Calculated properties

Si at the [1-210](10-11) STGB in hcp Ru (tilt axis [1-210], boundary plane (10-11)), one impurity atom per 0.66 nm²; GGA-PBEsol (remark: the same calculation in r2SCAN missed its lab check); segregation energy from a substitutional site in bulk Ru (negative if bound) (most stable site): -0.84 eV